bond-breaking step NH3* → NH2* + hydrogen adatom on molybdenum (321) with a preadsorbed (CH3)3CN density of 3.0 nm⁻², A = 1.67 nm² / harmonic transition-state theory on rev-vdW-DF2 (remark: this method missed its lab check on clean surfaces' barriers; the layer has a lower arrangement that the search missed; counts from the reactant's rearranged layer; the top may be too high, as its layer is in a higher form than the reactant's; the search may have missed a lower arrangement of the layer) / log10 of the reverse rate coefficient in s⁻¹ per surface site at 300 °C, for unit coverages of the reacting species -4.7